First-principles data

Compound & Symmetry & Case & Functional & Formation enthalpy [eV] \\
\hline
TiPtSi2 & Pm, monoclinic & neutral Si-on-Pt antisite (Si(Pt)) (next to 6 Si and 4 Ti), 32-atom cell, from the pure elements & PET-OMAD-S (machine-learned potential) & 1.6 \\